Simulation summary

We ran PET-OMat-S (machine-learned potential) on MoNi6In (P4/mmm) and found that its bulk modulus is 183 GPa.